Calculated properties

The (11-20) surface of PbSnSSe (R3m) (8.4 Å film) was studied in GGA-PBEsol, where its mean nearest-neighbour (NN) spacing equals 2.693 Å, its film thickness measured between the outermost atomic centers equals 6.462 Å and its minimum interatomic distance equals 2.625 Å.